First-principles data

Task: estimate the hybrid DFT (HSE06) result for Fe7InN2 [Fm-3m].
Answer: net magnetic moment 1.8 μB per atom

Q: What does PET-OMAD-S (machine-learned potential) give for NiCuAsO [P4/nmm]?
A: The volume is 15 Å³ per atom.

Q: What does HSE06+D3(BJ) give for ZrI2 [R3m] (remark: doubtful: it includes the strain energy of another functional's geometry)?
A: The formation energy is -1.4 eV per atom.
Experiment gives ZrI2 (phase not stated) a formation enthalpy of -0.89619 eV/atom (298 K).

Q: What does rev-vdW-DF2 give for Nb2Sn3S3Se7 [P3m1]?
A: The formation energy is -0.6 eV per atom.

Task: estimate the DFT (PBEsol) result for AgMgPS2O2 [C2].
Answer: lowest optical phonon at the zone centre (negative if imaginary) 59.47 cm⁻¹

Q: What does DFT (r2SCAN) give for cubic SrMn7O12 (under biaxial strain of -1% in the (001) plane)?
A: The density of states within about 0.4 eV of the Fermi level is 0.149 states/eV per atom, the largest spin moment on one atom is 3.865 μB, the energy relative to the unstrained cell is 2.472 meV/atom and the mean in-plane stress, positive in tension is -3.532 GPa.

Task: estimate the LC-ωPBE result for thortveitite-type Mg2P2O7.
Answer: computed smallest direct gap 13.61 eV and median energy of the optical transitions 21.45 eV

Task: estimate the DFT (PBEsol) result for Pb2SnSTeSe [Cmcm].
Answer: volume 29 Å³ per atom

Task: estimate the MACE-MPA-0 (machine-learned potential) result for Hf5C4O [R-3m].
Answer: lowest optical phonon at the zone centre (negative if imaginary) 63.62 cm⁻¹

Q: What does DFT (r2SCAN) give for Pb2Sn2MgSe5 [R3m]?
A: The volume is 27 Å³ per atom.

Q: What does r²SCAN+rVV10 give for V4InC2As [P-6m2]?
A: The density of states within about 0.2 eV of the Fermi level is 0.615 states/eV per atom.

Q: What does hybrid DFT (HSE06) give for Cd3Zn4SSe6 [Cm] (uniaxial [010] strain of +1.5%, laterally clamped)?
A: The computed smallest direct gap is 1.907 eV, the energy relative to the unstrained cell is 1.282 meV/atom and the uniaxial stress, positive in tension is 1.359 GPa.

Task: estimate the DFT-LDA result for TiNb2Sn [P42/mmc].
Answer: density of states within about 0.2 eV of the Fermi level 1.591 states/eV per atom

Q: What does DFT (r2SCAN) give for Fr3HI2 [P-3m1]?
A: The elastic constant C33 is 12.67 GPa, the elastic constant C44 is 7.68 GPa, the Poisson's ratio (Hill average) is 0.293, the longitudinal speed of sound in a polycrystal is 1.663 km/s, the transverse speed of sound in a polycrystal is 0.900 km/s and the elastic Debye temperature is 79.72 K.

Task: estimate the GLLB-SC result for PbBeZn2Se4 [P3m1].
Answer: mean electron effective mass 1.10 electron masses

Task: estimate the DFT (r2SCAN) result for GeO2 [Ama2] (remark: doubtful: two programs disagree under PBEsol).
Answer: extinction coefficient at 193 nm 0.533